First-principles data

We ran ωB97M-V//r2SCAN+rVV10 on the ligand transfer F* + AlCl(CH3)2 → Cl* + AlF(CH3)2, which hands Cl to a top Zr atom (originally bonded to 5 F and 3 O) on fluorinated m-ZrO₂(-111) with 18.0 F/nm² (1.33 nm² cell) (remark: r2SCAN+rVV10 missed its lab check on barriers; a higher saddle may lie on the way; the barrier may be largely the molecule's release from another site; the starting site has a lower form; the surface is metastable, as it has a lower form) and found that its Ea from the adsorbed state is 0.75 eV, its saddle-point energy relative to the separated reactants is -0.74 eV and its reverse reaction barrier with the products still adsorbed is 0.72 eV.
When SiCl₄_ads → SiCl₃_ads + Cl_ads on silicon-terminated NbSi₂(10-12) is calculated with optB88-vdW//rev-vdW-DF2 (remark: not checked against measurements), the reaction energy relative to isolated adsorbed species, without coadsorbate interactions is -1.06 eV.
We ran DFT (r2SCAN) on fcc iridium (211) with a clean, smooth surface (primitive surface cell) and found that its change in the topmost interlayer distance, relative to its unrelaxed value is -9.1 %.
We ran r2SCAN+rVV10//rev-vdW-DF2 on the F-transfer step from adsorbed MoOF to the Mo(110) surface, MoOF* → MoO* + F* (remark: this method puts whole depositions too far uphill) and found that its reaction energy relative to isolated adsorbed species, without coadsorbate interactions is 0.42 eV.
When the reaction Si-CH3 + NH3 → Si-NH2 + CH4 of one molecule with one Si-CH3 bond in OSG network (SiCOH) of composition Si₂₇C₁₈O₄₅H₅₄ with 1.5 silicon atoms per CH3 group (at one 1.83 Å bond picked for a low product, with the attacked Si bonded to 3 O and 1 C, and the leaving C to 3 H and 1 Si at angles of 110°, 111° and 113° to the bond) is calculated with r2SCAN+rVV10 (remark: this method missed its lab check on reaction energies; the glass is a bond-switching model), the ΔGr (byproduct removed to the gas phase, T = 25 °C, pi = 1 bar for every gas) is -0.79 eV, the ΔGr (byproduct removed to the gas phase, T = 400 °C, pi = 1 bar for every gas) is -0.75 eV and the ΔGr (byproduct removed to the gas phase, T = 900 °C, pi = 1 bar for every gas) is -0.70 eV.
When an In atom (bonded to 6 O; 3.23 Å from the defect) at an O vacancy holding one H (charge -1; as H on metal; the missing O was bonded to 1 In and 2 Ga; nearest metals Ga at 1.6 Å, In at 1.6 Å, Ga at 2.2 Å, In at 3.1 Å and Ga at 3.6 Å) in a-InGaZnO₄ (cooling rate 3 K/ps) is calculated with HSE06 on r2SCAN geometries (remark: such values missed their lab check, which had only other elements; a learned potential made the glass; metals trap two of the electrons, and in HSE06 such forms are almost never as stable as charge +1), the ¹¹⁵In C_Q is -272 MHz.
We ran ωB97M-V//ωB97X-D3(BJ) on gaseous VO2Cl (name: chlorodioxovanadium) (remark: not checked against measurements) and found that its adiabatic electron affinity (EA_a) is 3.20 eV.
We ran PBE0-D3(BJ)//ωB97X-D3(BJ) on the ionizing collision of an electron with a free VCl₃(NCO) molecule producing VCl₂(NCO) + Cl⁺ + 2e (remark: not checked against measurements) and found that its thermochemical reaction threshold ΔE(0 K) is 16.05 eV.
When zirconium-doped R3m InGaZnO₄ with a dopant concentration of 3.1×10²¹ cm⁻³ (25% of the zinc sites) (crystal with Ga and Zn in separate layers, periodic array of neutral dopants, at the undoped r2SCAN lattice, no spin-orbit coupling) is calculated with LAK on r2SCAN geometries (remark: not checked against measurements; the valence band edge is ill-defined), the Ev(doped) − Ev(undoped) for the lowest sublevel of the split edge is -2.403 eV, the spectral weight of the lowest sublevel of the split valence band edge is 8 %, the shift of the second-lowest VBM sublevel (doped − undoped) is -1.172 eV, the spectral weight of the second-lowest VBM-derived level is 18 %, the shift on doping of the third-lowest level into which the valence band edge splits is -1.087 eV and the spectral weight of the third-lowest level into which the valence band edge splits is 9 %.
When an Ag_W center in WC (tungsten monocarbide) (P-6m2) is calculated with RPBE on r2SCAN geometries (remark: not checked against measurements), the solution energy of Ag relative to bulk Ag and bulk W is 5.64 eV.
When tricarbonyl(cycloheptatriene)molybdenum adsorbed on a full inhibitor layer of aniline (bound by aniline + OH* → C6H6N* + H2O; 4.5 per nm²) on amorphous Al₂O₃ with 7.2 OH per 100 Å² of surface (1.11 nm² cell) is calculated with HSE06-D3(BJ)//r2SCAN+rVV10 (remark: not checked against measurements; one patch of a glass that a learned potential made; the slab has a lower form), the adsorption energy for molecular (undissociated) adsorption, negative if favourable is -0.63 eV.
When Ag_W in a-W₃₆Si₁₄N₅₀ (mean over sites) is calculated with PBEsol on r2SCAN geometries (remark: not checked against measurements; a learned potential made the glass; the glass settled further at some sites), the E_sub (vs. bulk Ag and bulk W) is 1.37 eV.
We ran DFT (r2SCAN) on an O atom (bonded to 1 Ga and 2 Zn; 3.21 Å from the defect) at interstitial H (charge -1; as H on metal; nearest metals Zn at 1.7 Å, Zn at 1.9 Å, Ga at 2.4 Å, Ga at 3.2 Å and Zn at 3.3 Å) in amorphous Ga-Zn oxide (Ga:Zn = 1:1) (remark: not checked against measurements; a learned potential made the glass; usually not the lowest form at this charge; without the cell's charged background, about 0.2 eV higher per unit of positive charge; with the core hole its sign may differ) and found that its initial-state chemical shift of the O 1s binding energy from its mean in the defect-free film is -0.20 eV and its O 1s BE shift (initial state only, same atom, defective minus pristine) is -0.06 eV.
We ran transition-state theory on RPBE on a single Mn adatom on Ni(111) (remark: the same calculation in r2SCAN+rVV10 missed its lab check on barriers; only a scale, as the barrier is under 3 kT) and found that its hopping rate per path in the easiest direction at 25 °C is 1.8e+11 s⁻¹, its hopping rate per path in the easiest direction at 100 °C is 2.8e+11 s⁻¹, its hopping rate per path in the easiest direction at 250 °C is 4.7e+11 s⁻¹ and its hopping rate per path in the easiest direction at 400 °C is 6.4e+11 s⁻¹.
We ran TASK on r2SCAN geometries on bulk SnO₂ (P42/mnm) in which Nb substitutes for 6.25 mol% of the Sn (dopant density 1.7×10²¹ cm⁻³) (periodic array of neutral dopants, at the undoped r2SCAN lattice, no spin-orbit coupling) (remark: not checked against measurements; dopant states pin the Fermi level, so the carrier count is an estimate) and found that its EF − EC (rigid-band approximation, undoped host at the same electron concentration) is 0.296 eV and its DOS at the Fermi level in the rigid-band approximation (undoped host, same electron density) is 5.6e+20 per eV per cm³.
We ran r2SCAN+rVV10 on WCl5 adsorbed on a full inhibitor layer of (dimethylamino)trimethylsilane (bound by SiMe3(NMe2) → SiC5H14N* + ½ H2; 2.0 per nm²), less one molecule per cell, on clean (110) facet of W (1.48 nm² cell) (remark: not checked against measurements) and found that its adsorption energy for molecular (undissociated) adsorption, negative if favourable is -6.71 eV.
We ran hybrid DFT (HSE06) on Al on C's site next to interstitial H in C (Fd-3m) (in its lowest form at each charge) and found that its ΔEf (q = 0) at a hydrostatic volume change ΔV/V0 = -1.5% is 538 meV, its ΔEf (q = 0) at a hydrostatic volume change ΔV/V0 = +1.5% is -528 meV, its formation energy relative to the unstrained crystal at -2% biaxial strain in the (001) plane, most stable orientation, defect charge 0 is 1141 meV, its formation energy relative to the unstrained crystal at +2% biaxial strain in the (001) plane, most stable orientation, defect charge 0 is -1303 meV, its E_form(ε = -1%) − E_form(ε = 0), uniaxial σ ∥ [110], q = 0, lowest-energy orientation is 198 meV and its E_form(ε = +1%) − E_form(ε = 0), uniaxial σ ∥ [110], q = 0, lowest-energy orientation is -366 meV.
We ran rev-vdW-DF2//r2SCAN+rVV10 on the etch step (*O)3Hf(OH) + HF(g) + H2O(g) → (*O)3HfF + H2O(g) + H2O(g) (HF replacing OH, with H2O as the proton's relay; Hf in place of the reacting Si atom) on hydroxylated α-cristobalite SiO₂(101) (4.9 OH/nm², single silanols) (1.63 nm² cell) (remark: not checked against measurements; a lower adsorbed state, with the proton already passed, may exist) and found that its total adsorption energy of the two co-adsorbed reactants (negative for exothermic adsorption) is -1.57 eV.
When an O vacancy (charge +1; the missing O was bonded to 3 Ga and 1 Zn; nearest metals Ga at 1.6 Å, Zn at 2.2 Å, Ga at 2.5 Å, Ga at 2.5 Å and Ga at 3.2 Å) in a-GaZnO (Ga:Zn = 5:1) is calculated with HSE06 on r2SCAN geometries (remark: not checked against measurements; a learned potential made the glass; this form is never the stable one in HSE06), the second-moment width √M2 of the full In, Ga and H ESR hyperfine envelope is 138.2 mT, the residual In, Ga and H hyperfine-induced ESR width without the dominant nucleus (SD of the full spectrum about its centre) is 5.6 mT and the participation ratio (PR) of the spin density as a fraction of a roughly 170-atom cell is 0.021.
When one Ir atom on a free-standing graphene membrane with a H-terminated nanopore made by removing one six-membered ring, with 6 rim atoms bearing one H each is calculated with r2SCAN+rVV10 (remark: this method missed its lab check; a lower state that displaces an atom of the sheet isn't counted), the maximum binding energy over all sites, relative to the free atom (positive = bound) is 2.04 eV, the adsorption energy at the most stable site relative to bulk Ir, negative if more stable than the bulk is 5.55 eV and the ΔE at the most stable site, relative to an adatom on the defect-free sheet is -0.85 eV.
We ran ωB97M-V//ωB97X-D3(BJ) on gaseous WF4Cl2 (name: dichlorotetrafluorotungsten) and found that its cation relaxation energy (E_relaxed − E_neutral geometry) is -1.37 eV and its change in anion energy upon geometry optimization from the neutral structure is -0.33 eV.
When Re3N (P-6m2) (r2SCAN structure) is calculated with hybrid DFT (HSE06), the product of bulk resistivity and electron mean free path for current along a, with constant mean free path is 10.8 ×10⁻¹⁶ Ω m², the ρ₀λ product along c (constant mean free path approximation) is 6.30 ×10⁻¹⁶ Ω m² and the ρλ product (constant mean free path, from the direction-averaged conductivity) is 8.72 ×10⁻¹⁶ Ω m².
We ran rev-vdW-DF2 on a stack of α-In2Se3 (fourfold side down), α-In2Se3 (fourfold side up) and α-In2Se3 (fourfold side down) (bottom to top) in AbBcA BaCcB CaAbC stacking (sites lettered from the bottom, anions in capitals) (remark: not checked against measurements) and found that its energy of the valence band top measured from the vacuum level above is -6.419 eV and its conduction-band minimum (CBM) measured from the upper-surface vacuum level is -6.073 eV.
We ran PBE0-D3(BJ)//ωB97X-D3(BJ) on the ionizing collision of an electron with a free RuCl₂(OH) molecule producing RuCl(OH) + Cl⁺ + 2e (remark: not checked against measurements; a ground state's spin is unsure) and found that its thermochemical reaction threshold ΔE(0 K) is 15.67 eV.